First-principles data

Rh substituting for Al (RhAl) in α-aluminum(III) oxide [R-3c, No. 167] (total magnetization (μB): 0 for q = 0, 1 for q = -1) was studied in HISS (remark: such values missed their lab check), where its full width at half maximum of the emission band at 0 K for hole capture at charge -1 equals 0.81 eV.
the gas-phase dissociative electron attachment e⁻ + Bi(SiH3)2 → Bi(SiH3)⁻ + SiH3 was studied in B2GP-PLYP-D3(BJ)//ωB97X-D3(BJ) (remark: not checked against measurements), where its 0 K thermochemical threshold energy equals 0.48 eV.
an O vacancy in amorphous In-Zn oxide (In:Zn = 5:1) (174-atom sample no. 1, Fermi level at the conduction band minimum, against ½O2) was studied in HSE06 (remark: a learned potential made the glass; not checked against measurements), where its E_f at the most stable site (q = +2) equals 1.14 eV and its E_f at the most stable site (q = 0) equals 1.98 eV.
An O atom (of a hydroxyl; neighbours Ga at 1.94 Å (which has 5 O), In at 2.18 Å (5 O); H at 0.965 Å; 0.96 Å from the defect) at interstitial H (charge -1; as a hydroxyl; nearest metals Ga at 2.4 Å, Ga at 2.7 Å, In at 2.7 Å, Ga at 2.9 Å and Ga at 3.6 Å) in amorphous InGaO_x (In/Ga = 1/5) was studied in LAK on r2SCAN geometries (remark: such values missed their lab check; a learned potential made the glass; metals trap two of the electrons, and in HSE06 such forms are almost never as stable as charge +1; includes a lasting rearrangement of the glass), where its ¹⁷O quadrupole coupling constant (C_Q) equals -7.10 MHz and its EFG tensor asymmetry equals 0.77.
Within r2SCAN+rVV10, monoclinic (P21/c) HfO2 with Gd on 6.25% of the cation sites and compensating vacancies on 1.56% of the O sites (clamped to the polar phase's (001) plane at -1% biaxial strain, in its own lowest orientation, one quasi-random Hf30Gd2O63 cell) (remark: not checked against measurements) is found to have a mean strain-clamped static permittivity, electronic plus ionic of 16.7, an out-of-plane static dielectric constant (constant strain, long axis parallel to the film normal, twofold axis perpendicular to it) of 14.5, a mean high-frequency relative permittivity of 4.55, a smallest principal component of the clamped static dielectric tensor of 14.2, an intermediate principal static dielectric constant at constant strain of 17.6 and a largest principal static dielectric constant at fixed strain of 18.2.
Within PBEsol + Landauer transport, substitutional Ni (Si site) at the (110) twin boundary of NiSi in the MnP structure (1.47 at/nm² of solute) (remark: the same calculation in r2SCAN missed its lab check on pure metals' clean boundaries; may not be converged) is found to have a change in specific resistance relative to the clean grain boundary of 0.13 fΩ m², an AR of 1.28 fΩ m², a mean probability of electron backscattering at the interface of 44.1 % and a Landauer conductance per unit area of 0.3452 ×10¹⁵ S/m².
A Mo atom (in Cl2MoO2; bonded to 2 O and 2 Cl, and to N of the surface) of reacted MoO2Cl2 (split into ClMoO2 (on Ga and N) and Cl (on Ga)) on clean GaN(10-10) (surface coverage 1.01 nm⁻²) was studied in r2SCAN on r2SCAN+rVV10 geometries (remark: other products may be lower; less sure, as electrons probably drifted into a level that the hole pulls down), where its q_Bader(Mo) with the core hole (hole charge included) equals 2.09 e and its Bader electrons gained by the adsorbate upon core-hole creation (overestimates the charge transfer) equals 0.72.
Within B3LYP-D4/C-PCM, the second transition state in the aqueous oxidation of the Si-C bond of Si(OH)3-CH3 (a cluster model of a low-k organosilicate) by HO2⁻ (3 further explicit waters, etchant at 1 mol/L, multistep oxidation; at this point: C-O forms, Si-C breaks, O-O breaks and H transfer) is found to have a Si-C bond distance (bond to the leaving group) of 2.099 Å and an imaginary frequency (absolute value) of 561 cm-1.